Simulation summary

Within transition-state theory on optB88-vdW//r2SCAN+rVV10 (no better than guessing on published processes), the initial uptake of tetrakis(ethylmethylamido)hafnium with no inhibitor on bare NiSi(010), in the setting Pnma, whose b is the shortest axis versus amorphous SiO2 with 4.1 OH per nm² (precursor at 10 Pa) (remark: r2SCAN+rVV10 missed its lab check on sticking probabilities; first steps on ideal surfaces, not a film's selectivity; one patch of a glass that a learned potential made; the limits are for a further step that takes 1 s or no time; the slab has a lower form; this approach missed its lab check on selectivity; uptake on NiSi(010) may be too high; uptake on SiO2 may be too high) is found to have a lower limit of lg(r_NiSi(010)/r_SiO2) at 350 °C of -1.4 and an upper bound of the log10 uptake-rate ratio of NiSi(010) to SiO2 at 350 °C of 0.0.